DFT results

| compound | space group | functional | shear modulus μ [GPa] | modulus of elasticity [GPa] | ν | ρ_calc [g/cc] | bulk modulus B [GPa] | universal anisotropy |
|---|---|---|---|---|---|---|---|---|
| rhombohedral Zr2CoAl3 | No. 166 | r²SCAN | 96.1 | 229 | 0.19 | 5.34 | 125 | 0.00 |
| monoclinic AgNb2Te4 | No. 6 | r2SCAN+rVV10 | 24.0 | 63.0 | 0.31 | 7.37 | 55.0 | 1.2 |
| SrMg2O3 | Immm | r²SCAN | 76.1 | 189 | 0.24 | 4.18 | 122 | 0.78 |
| orthorhombic Nb7B4C4 | No. 71 | r²SCAN | 199 | 487 | 0.22 | 7.51 | 293 | 0.14 |